SrCaIrAuIn4 (P1); DFT-HSE06; electronic density of states near the Fermi level (within about 0.4 eV): 0.382 states/eV per atom
MgScCuZn (F-43m); DFT (LDA); electronic density of states near the Fermi level (within about 0.4 eV): 0.545 states/eV per atom
MoReS2Te2 (Cm); r2SCAN+D3(BJ); electronic density of states near the Fermi level (within about 0.4 eV): 0.234 states/eV per atom
Sc2HfZr3Zn6 (I4mm), +2% biaxial strain in the (001) plane, other dimensions held; HISS; electronic density of states near the Fermi level (within about 0.4 eV): 0.482 states/eV per atom
Ni2Pd2Au3In2 (P-1), P-1-type order, 43% pairs of dissimilar atoms; DFT-PBEsol; electronic density of states near the Fermi level (within about 0.4 eV): 0.482 states/eV per atom; total energy with respect to the Cm-ordered phase: -15.44 meV per atom
hcp Co (P63/mmc), spins up-up-down-down; DFT-PBEsol (remark: doubtful); electronic density of states near the Fermi level (within about 0.4 eV): 1.574 states/eV per atom
La4PtSeS2 (Imma), Imma-type order, 46% pairs of dissimilar atoms; DFT-HSE06; electronic density of states near the Fermi level (within about 0.4 eV): 0.515 states/eV per atom
Pt4SSe6Te (P3m1); rVV10; electronic density of states near the Fermi level (within about 0.4 eV): 0.323 states/eV per atom; Hill-averaged shear modulus G_H: 30.19 GPa; VRH Young's modulus: 76.29 GPa; second-order elastic constant C11: 155.5 GPa; second-order elastic constant C12: 52.86 GPa; second-order elastic constant C13: 35.32 GPa
In2CoNi9 (P4/mmm); DFT-r2SCAN; electronic density of states near the Fermi level (within about 0.4 eV): 0.861 states/eV per atom; electron spin polarization in an energy window around E_F: -63.96 %; maximum atom-resolved spin moment: 2.167 Bohr magnetons
ThMn2Si2 (I4/mmm), magnetic ordering: UUD; DFT-HSE06; electronic density of states near the Fermi level (within about 0.4 eV): 0.324 states/eV per atom; electron spin polarization in an energy window around E_F: 4.84 %; maximum atom-resolved spin moment: 2.454 Bohr magnetons; vs lab value: ThMn2Si2 (tetragonal, I4/mmm): ordered moment 1.75 μB (for Mn)
AsO2 (Pmna), at a pressure of 3 GPa; r2SCAN-L; electronic density of states near the Fermi level (within about 0.4 eV): 0.021 states/eV per atom
ZrW3O8 (Cm); TASK; electronic density of states near the Fermi level (within about 0.4 eV): 0.308 states/eV per atom
RuRh2In3 (I4/mmm), (001) plane strained biaxially by +2.25%; r2SCAN+rVV10; electronic density of states near the Fermi level (within about 0.4 eV): 0.336 states/eV per atom
Ti3CrCN (Amm2), magnetic ordering: UUD; WC; electronic density of states near the Fermi level (within about 0.4 eV): 0.597 states/eV per atom; electron spin polarization in an energy window around E_F: -0.69 %; maximum atom-resolved spin moment: 0.414 Bohr magnetons
HfTi2Zn2Al2 (C2/m); rMS-RPBEl (remark: doubtful: the average over energy may be far from the value at the Fermi level itself, and can even change the other way); electronic density of states near the Fermi level (within about 0.4 eV): 0.718 states/eV per atom
RuCo2Ni2Si10 (R3m); DFT-r2SCAN; electronic density of states near the Fermi level (within about 0.4 eV): 0.253 states/eV per atom